First-principles data

- PuScNa₂O₆ in R3̄: r²SCAN formation energy from the elements -2.66 eV/atom
- SnPtPd in P2₁/m: r²SCAN second-order elastic constant C44 54.2 GPa, second-order elastic constant C55 35.8 GPa, second-order elastic constant C66 74.4 GPa, second-order elastic constant C15 -14.7 GPa, second-order elastic constant C25 -17.4 GPa, second-order elastic constant C35 -27.9 GPa
- Ga₈CoLu₂ in P4/mmm: r²SCAN reflectance at 450 nm 62 %, reflectance at 550 nm 63 %, reflectance at 633 nm 63 %, reflectance at 650 nm 63 %
- Nb₃Li₂Cl₉ in C2/m: r²SCAN formation energy from the elements -1.67 eV/atom